Computed values

PBEsol on rescaled r2SCAN geometries run on Ag in Fm-3m, free-standing (111) slab, 0.24 nm thick,, 1-atomic-layer slab, [1-21] transport direction, 300 K (remark: not checked against measurements) finished: ballistic conductance per width = 2.92 G₀/nm, ballistic conductance per cross-sectional area = 0.966 ×10¹⁵ S/m², ratio to the bulk's ballistic conductance per area = 1.09, ratio to the bulk's conductivity (at the same constant relaxation time) = 1.17
r²SCAN run on PtSi in Pnma, free-standing (010) slab, 0.54 nm thick,, number of atomic layers: 3, T: 300 K, transport axis: [001] (remark: not checked against measurements) finished: ballistic conductance per width = 3.14 G₀/nm, ballistic conductance per cross-sectional area = 0.449 ×10¹⁵ S/m², ratio to the bulk's ballistic conductance per area = 1.15, ratio to the bulk's conductivity (at the same constant relaxation time) = 0.722
PBEsol + non-self-consistent spin-orbit coupling on rescaled r2SCAN geometries run on MoP in P-6m2, free-standing 1.75 nm thick (0001) film, 11 atomic layers, both faces Mo-terminated, with 5.5 N atoms/nm² adsorbed in an ordered layer on the top face, 300 K, current along [11-20] (remark: not checked against measurements) finished: ballistic conductance per width = 10.5 G₀/nm, ballistic conductance per cross-sectional area = 0.466 ×10¹⁵ S/m², ratio to the bulk's ballistic conductance per area = 0.743, ratio to the bulk's conductivity (at the same constant relaxation time) = 0.397, ratio to the clean film's ballistic conductance (along the same crystal direction) = 0.760
PBEsol + non-self-consistent spin-orbit coupling on rescaled r2SCAN geometries run on Nb in Im-3m, free-standing (110) slab, 1.88 nm thick,, number of atomic layers: 8, T: 300 K, transport axis: [1-1-1] (remark: not checked against measurements) finished: ballistic conductance per width (Fermi level shifted by -0.2 eV) = 36.9 G₀/nm, ballistic conductance per width (Fermi level shifted by -0.1 eV) = 35.2 G₀/nm, ballistic conductance per width (Fermi level shifted by +0.1 eV) = 33.1 G₀/nm, ballistic conductance per width (Fermi level shifted by +0.2 eV) = 31.3 G₀/nm
r²SCAN run on TaAs in I4_1md, free-standing (001) slab, 1.17 nm thick,, at 300 K, transport along the less conducting in-plane <100> axis, 8 atomic planes, top and bottom surfaces differ, upper one terminated by Ta (remark: not checked against measurements; a lower magnetic state may have been missed; magnetic here, unlike the bulk, perhaps spuriously) finished: ballistic conductance per width (Fermi level shifted by -0.2 eV) = 4.98 G₀/nm, ballistic conductance per width (Fermi level shifted by -0.1 eV) = 4.37 G₀/nm, ballistic conductance per width (Fermi level shifted by +0.1 eV) = 3.22 G₀/nm, ballistic conductance per width (Fermi level shifted by +0.2 eV) = 3.37 G₀/nm
r2SCAN on rescaled PBEsol geometries run on Pt in Fm-3m, free-standing (111) slab, 0.68 nm thick,, number of atomic layers: 3, T: 300 K, transport axis: [10-1] (remark: not checked against measurements) finished: ballistic conductance per width = 16.1 G₀/nm, ballistic conductance per cross-sectional area = 1.82 ×10¹⁵ S/m², ratio to the bulk's ballistic conductance per area = 0.896, ratio to the bulk's conductivity (at the same constant relaxation time) = 0.730
PBEsol + non-self-consistent spin-orbit coupling on rescaled r2SCAN geometries run on Mo in Im-3m, free-standing (110) slab, 0.45 nm thick,, number of atomic layers: 2, T: 300 K, transport axis: [001] (remark: not checked against measurements) finished: ballistic conductance per width = 11.2 G₀/nm, ballistic conductance per cross-sectional area = 1.96 ×10¹⁵ S/m², ratio to the bulk's ballistic conductance per area = 1.51, ratio to the bulk's conductivity (at the same constant relaxation time) = 1.18
PBEsol on rescaled r2SCAN geometries run on TiSi2 in Fddd, free-standing (001) slab, 1.7 nm thick,, a < b < c, 8 atomic layers thick, T = 300 K, transport along [1-10] (remark: not checked against measurements) finished: ballistic conductance per width = 10.2 G₀/nm, ballistic conductance per cross-sectional area = 0.467 ×10¹⁵ S/m², ratio to the bulk's ballistic conductance per area = 0.748, ratio to the bulk's conductivity (at the same constant relaxation time) = 0.492
RPBE on rescaled r2SCAN geometries run on Ir in Fm-3m, free-standing (100) slab, 0.77 nm thick,, number of atomic layers: 4, T: 300 K, transport axis: [011] (remark: not checked against measurements) finished: ballistic conductance per width = 21.9 G₀/nm, ballistic conductance per cross-sectional area = 2.19 ×10¹⁵ S/m², ratio to the bulk's ballistic conductance per area = 1.10, ratio to the bulk's conductivity (at the same constant relaxation time) = 0.761
PBEsol on rescaled r2SCAN geometries run on Al in Fm-3m, free-standing (111) slab, 1.38 nm thick,, number of atomic layers: 6, T: 300 K, transport axis: [1-21] (remark: not checked against measurements) finished: ballistic conductance per width (Fermi level shifted by -0.2 eV) = 24.2 G₀/nm, ballistic conductance per width (Fermi level shifted by -0.1 eV) = 25.3 G₀/nm, ballistic conductance per width (Fermi level shifted by +0.1 eV) = 24.0 G₀/nm, ballistic conductance per width (Fermi level shifted by +0.2 eV) = 22.7 G₀/nm
RPBE on rescaled r2SCAN geometries run on TaP in I4_1md, free-standing (001) slab, 0.57 nm thick,, at 300 K, transport along the less conducting in-plane <100> axis, 4 atomic planes, top and bottom surfaces differ, upper one terminated by Ta (remark: not checked against measurements; functionals differ widely on its moments) finished: ballistic conductance per width (Fermi level shifted by -0.2 eV) = 4.15 G₀/nm, ballistic conductance per width (Fermi level shifted by -0.1 eV) = 4.62 G₀/nm, ballistic conductance per width (Fermi level shifted by +0.1 eV) = 4.24 G₀/nm, ballistic conductance per width (Fermi level shifted by +0.2 eV) = 3.44 G₀/nm
RPBE on rescaled r2SCAN geometries run on RuAl in Pm-3m, free-standing (111) slab, 0.78 nm thick,, conduction along [1-21] at 300 K, ordered array of 6.5 hydrogen adatoms per nm² on the upper face of 9 atomic layers ending in aluminum on both sides (remark: not checked against measurements) finished: ballistic conductance per width (Fermi level shifted by -0.2 eV) = 6.72 G₀/nm, ballistic conductance per width (Fermi level shifted by -0.1 eV) = 6.64 G₀/nm, ballistic conductance per width (Fermi level shifted by +0.1 eV) = 5.99 G₀/nm, ballistic conductance per width (Fermi level shifted by +0.2 eV) = 6.34 G₀/nm
RPBE on rescaled r2SCAN geometries run on NiSi2 in Fm-3m, free-standing (111) slab, 0.62 nm thick,, 6 atomic layers, Si termination top and bottom, bulk-truncated d_12(Si–Ni) = 0.78 Å, ordered H adatoms (8 nm⁻²) on the top face only, 300 K, I ∥ [1-21] (remark: not checked against measurements) finished: ballistic conductance per width (Fermi level shifted by -0.2 eV) = 6.43 G₀/nm, ballistic conductance per width (Fermi level shifted by -0.1 eV) = 5.75 G₀/nm, ballistic conductance per width (Fermi level shifted by +0.1 eV) = 3.79 G₀/nm, ballistic conductance per width (Fermi level shifted by +0.2 eV) = 3.22 G₀/nm
PBEsol run on CoAl in Pm-3m, free-standing 1.84 nm thick (100) film, 13 atomic layers, both faces Al-terminated, 300 K, current along [010] (remark: not checked against measurements) finished: ballistic conductance per width (Fermi level shifted by -0.2 eV) = 11.9 G₀/nm, ballistic conductance per width (Fermi level shifted by -0.1 eV) = 12.3 G₀/nm, ballistic conductance per width (Fermi level shifted by +0.1 eV) = 15.6 G₀/nm, ballistic conductance per width (Fermi level shifted by +0.2 eV) = 19.6 G₀/nm
PBEsol on rescaled r2SCAN geometries run on CoSi2 in Fm-3m, free-standing (111) slab, 3.07 nm thick,, 30 atomic layers, Si termination top and bottom, bulk-truncated d_12(Si–Co) = 0.77 Å, ordered O adatoms (8.2 nm⁻²) on the top face only, 300 K, I ∥ [10-1] (remark: not checked against measurements) finished: ballistic conductance per width (Fermi level shifted by -0.2 eV) = 32.5 G₀/nm, ballistic conductance per width (Fermi level shifted by -0.1 eV) = 31.1 G₀/nm, ballistic conductance per width (Fermi level shifted by +0.1 eV) = 27.9 G₀/nm, ballistic conductance per width (Fermi level shifted by +0.2 eV) = 26.1 G₀/nm
PBEsol on rescaled r2SCAN geometries run on Cu in Fm-3m, free-standing (110) slab, 0.76 nm thick,, 6 atomic planes, ordered array of 5.5 H adatoms per nm² on the upper surface, at 300 K, current flow in the [1-10] direction (remark: not checked against measurements) finished: ballistic conductance per width = 7.05 G₀/nm, ballistic conductance per cross-sectional area = 0.722 ×10¹⁵ S/m², ratio to the bulk's ballistic conductance per area = 0.610, ratio to the bulk's conductivity (at the same constant relaxation time) = 0.460, ratio to the clean film's ballistic conductance (along the same crystal direction) = 0.537
RPBE on rescaled r2SCAN geometries run on Ru in P6_3/mmc, free-standing (10-10) slab, 2.35 nm thick,, thickness 20 atomic layers, two Ru-terminated surfaces, each cut 0.78 Å above the underlying layer, T = 300 K, I ∥ [0001] (remark: not checked against measurements; functionals differ widely on its moments) finished: ballistic conductance per width = 33.1 G₀/nm, ballistic conductance per cross-sectional area = 1.08 ×10¹⁵ S/m², ratio to the bulk's ballistic conductance per area = 0.657, ratio to the bulk's conductivity (at the same constant relaxation time) = 0.434, share of the ballistic conductance in the better-conducting spin channel = 50 %
PBEsol on rescaled r2SCAN geometries run on NbP in I4_1md, free-standing (112) slab, 0.66 nm thick,, Nb-terminated upper face, dissimilar lower face, 6 atomic layers, I ∥ [11-1] at 300 K (remark: not checked against measurements; functionals differ widely on its moments) finished: ballistic conductance per width (Fermi level shifted by -0.2 eV) = 3.19 G₀/nm, ballistic conductance per width (Fermi level shifted by -0.1 eV) = 3.88 G₀/nm, ballistic conductance per width (Fermi level shifted by +0.1 eV) = 3.06 G₀/nm, ballistic conductance per width (Fermi level shifted by +0.2 eV) = 3.12 G₀/nm
RPBE on rescaled r2SCAN geometries run on Al3Sc in Pm-3m, free-standing (111) slab, 1.18 nm thick,, number of atomic layers: 5, T: 300 K, transport axis: [10-1] (remark: not checked against measurements) finished: ballistic conductance per width = 5.28 G₀/nm, ballistic conductance per cross-sectional area = 0.342 ×10¹⁵ S/m², ratio to the bulk's ballistic conductance per area = 0.610, ratio to the bulk's conductivity (at the same constant relaxation time) = 0.340
RPBE on rescaled r2SCAN geometries run on TiN in Fm-3m, free-standing (100) slab, 0.21 nm thick,, 1-atomic-layer slab, [001] transport direction, 300 K (remark: not checked against measurements) finished: ballistic conductance per width (Fermi level shifted by -0.2 eV) = 2.44 G₀/nm, ballistic conductance per width (Fermi level shifted by -0.1 eV) = 2.66 G₀/nm, ballistic conductance per width (Fermi level shifted by +0.1 eV) = 2.70 G₀/nm, ballistic conductance per width (Fermi level shifted by +0.2 eV) = 2.66 G₀/nm
RPBE on rescaled r2SCAN geometries run on W in Im-3m, free-standing (110) slab, 1.79 nm thick,, number of atomic layers: 8, T: 300 K, transport axis: [1-1-1] (remark: not checked against measurements) finished: ballistic conductance per width (Fermi level shifted by -0.2 eV) = 22.1 G₀/nm, ballistic conductance per width (Fermi level shifted by -0.1 eV) = 22.3 G₀/nm, ballistic conductance per width (Fermi level shifted by +0.1 eV) = 26.2 G₀/nm, ballistic conductance per width (Fermi level shifted by +0.2 eV) = 28.0 G₀/nm
r²SCAN run on CuAl2 in I4/mcm, free-standing (110) slab, 0.99 nm thick,, ordered hydrogen adsorption at 4.9 atoms/nm² on the upper face of a slab of 9 atomic planes, each side ending in Al initially 1.35 Å from the Al plane beneath, conduction along [1-1-1] at 300 K (remark: not checked against measurements) finished: ballistic conductance per width = 8.60 G₀/nm, ballistic conductance per cross-sectional area = 0.674 ×10¹⁵ S/m², ratio to the bulk's ballistic conductance per area = 0.705, ratio to the bulk's conductivity (at the same constant relaxation time) = 0.442, ratio to the clean film's ballistic conductance (along the same crystal direction) = 0.720
PBEsol on rescaled r2SCAN geometries run on Ta in Im-3m, free-standing (110) slab, 1.4 nm thick,, number of atomic layers: 6, T: 300 K, transport axis: [001] (remark: not checked against measurements) finished: ballistic conductance per width (Fermi level shifted by -0.2 eV) = 31.2 G₀/nm, ballistic conductance per width (Fermi level shifted by -0.1 eV) = 30.1 G₀/nm, ballistic conductance per width (Fermi level shifted by +0.1 eV) = 29.8 G₀/nm, ballistic conductance per width (Fermi level shifted by +0.2 eV) = 28.4 G₀/nm
RPBE on rescaled r2SCAN geometries run on Os in P63/mmc, free-standing 0.86 nm thick (0001) film, 4 atomic layers, 300 K, current along [11-20] (remark: not checked against measurements) finished: ballistic conductance per width = 16.2 G₀/nm, ballistic conductance per cross-sectional area = 1.44 ×10¹⁵ S/m², ratio to the bulk's ballistic conductance per area = 1.24, ratio to the bulk's conductivity (at the same constant relaxation time) = 1.09
RPBE on rescaled r2SCAN geometries run on Rh in Fm-3m, free-standing (110) slab, 0.4 nm thick,, number of atomic layers: 3, T: 300 K, transport axis: [1-10] (remark: not checked against measurements; functionals differ widely on its moments) finished: ballistic conductance per width = 9.12 G₀/nm, ballistic conductance per cross-sectional area = 1.73 ×10¹⁵ S/m², ratio to the bulk's ballistic conductance per area = 0.765, ratio to the bulk's conductivity (at the same constant relaxation time) = 0.631, share of the ballistic conductance in the majority spin channel = 55 %
PBEsol on rescaled r2SCAN geometries run on MoSi2 in I4/mmm, free-standing 0.68 nm thick (110) film, 3 atomic layers, with 5.6 N atoms/nm² adsorbed in an ordered layer on the top face, 300 K, current along [1-10] (remark: not checked against measurements) finished: ballistic conductance per width = 3.39 G₀/nm, ballistic conductance per cross-sectional area = 0.388 ×10¹⁵ S/m², ratio to the bulk's ballistic conductance per area = 3.19, ratio to the bulk's conductivity (at the same constant relaxation time) = 2.24, ratio to the clean film's ballistic conductance (along the same crystal direction) = 0.596
r²SCAN run on Mo3Si in Pm-3n, free-standing 0.78 nm thick (110) film, 9 atomic layers, both faces Si-terminated, 300 K, current along [1-10] (remark: not checked against measurements) finished: ballistic conductance per width (Fermi level shifted by -0.2 eV) = 5.04 G₀/nm, ballistic conductance per width (Fermi level shifted by -0.1 eV) = 5.54 G₀/nm, ballistic conductance per width (Fermi level shifted by +0.1 eV) = 3.88 G₀/nm, ballistic conductance per width (Fermi level shifted by +0.2 eV) = 4.25 G₀/nm
RPBE on rescaled r2SCAN geometries run on NiAl in Pm-3m, free-standing (110) slab, 1.82 nm thick,, 9 atomic planes, ordered array of 8.6 F adatoms per nm² on the upper surface, at 300 K, current flow in the [001] direction (remark: not checked against measurements) finished: ballistic conductance per width (Fermi level shifted by -0.2 eV) = 18.9 G₀/nm, ballistic conductance per width (Fermi level shifted by -0.1 eV) = 20.3 G₀/nm, ballistic conductance per width (Fermi level shifted by +0.1 eV) = 20.5 G₀/nm, ballistic conductance per width (Fermi level shifted by +0.2 eV) = 19.8 G₀/nm
r²SCAN run on IrSi in Pnma, free-standing (101) slab, 0.42 nm thick,, [010] transport at 300 K, 6 atomic layers, two Ir-terminated surfaces with an as-cut outer Ir–Si interlayer distance of 0.21 Å (remark: not checked against measurements; partly reconstructed from the ideal cut) finished: ballistic conductance per width = 3.11 G₀/nm, ballistic conductance per cross-sectional area = 0.579 ×10¹⁵ S/m², ratio to the bulk's ballistic conductance per area = 0.851, ratio to the bulk's conductivity (at the same constant relaxation time) = 0.782
PBEsol on rescaled r2SCAN geometries run on WC in P-6m2, free-standing 0.51 nm thick (10-10) film, 4 atomic layers, unlike faces with the top one C-terminated, 300 K, current along [1-210] (remark: not checked against measurements; functionals differ widely on its moments) finished: ballistic conductance per width = 10.0 G₀/nm, ballistic conductance per cross-sectional area = 1.55 ×10¹⁵ S/m², ratio to the bulk's ballistic conductance per area = 5.11, ratio to the bulk's conductivity (at the same constant relaxation time) = 4.55, share of the ballistic conductance in the better-conducting spin channel = 51 %
RPBE on rescaled r2SCAN geometries run on WSi2 in I4/mmm, free-standing (110) slab, 0.91 nm thick,, number of atomic layers: 4, T: 300 K, transport axis: [1-1-1] (remark: not checked against measurements) finished: ballistic conductance per width = 6.74 G₀/nm, ballistic conductance per cross-sectional area = 0.569 ×10¹⁵ S/m², ratio to the bulk's ballistic conductance per area = 3.57, ratio to the bulk's conductivity (at the same constant relaxation time) = 1.90
PBEsol on rescaled r2SCAN geometries run on NbAs in I41md, free-standing 1.77 nm thick (001) film, 12 atomic layers, unlike faces with the top one Nb-terminated, 300 K, current along the more conductive in-plane <100> axis (remark: not checked against measurements) finished: ballistic conductance per width (Fermi level shifted by -0.2 eV) = 9.81 G₀/nm, ballistic conductance per width (Fermi level shifted by -0.1 eV) = 8.71 G₀/nm, ballistic conductance per width (Fermi level shifted by +0.1 eV) = 5.85 G₀/nm, ballistic conductance per width (Fermi level shifted by +0.2 eV) = 5.29 G₀/nm